DFT results

formula  symmetry  case  method  remark  result
aluminum phosphide (AlP)  F4̄3m  pure shear stress on the (111) plane in the [11̄0] direction  DFT-r2SCAN  this method missed its lab check  ideal shear strength (first peak of the true stress) 8.93 GPa; ratio of the ideal strength to the shear modulus 0.213
SnAu  P6₃/mmc  NiAs prototype, fully relaxed shear in the (0001)[11̄00] slip system  DFT-r2SCAN  this method missed its lab check  ideal shear strength (first peak of the true stress) 2.69 GPa; ratio of the ideal strength to the shear modulus 0.098
gallium arsenide (GaAs)  F4̄3m  ordered alloy with Al substituting for 1 of 8 Ga atoms, electrically neutral F4̄3m cell of Ga₇AlAs₈, shear loading along [112̄] on (111), fully relaxed apart from the imposed shear  DFT-r2SCAN  not checked against measurements; another distortion may set in much earlier; earlier instabilities weren't tested  ideal shear strength (first peak of the true stress) 6.40 GPa; engineering shear strain at the peak stress 42 %; change in the ideal shear strength from the pure host's 0.7 %